Q: What does PBEsol give for InSn (#2)?
A: The atomic volume is 26.1 A^3/atom.

Task: estimate the r²SCAN result for Sn4GeSe6 (#12).
Answer: atomic volume 26.7 A^3/atom

Task: estimate the r²SCAN result for Au2CaSnSe2Te2 (#5) (remark: doubtful: the cells may differ in a second way, such as a distortion that only some of them made, so their differences needn't come from the stated change).
Answer: atomic volume 31.8 A^3/atom

Q: What does PBEsol give for YMgLaAg (#216)?
A: The atomic volume is 26.5 A^3/atom.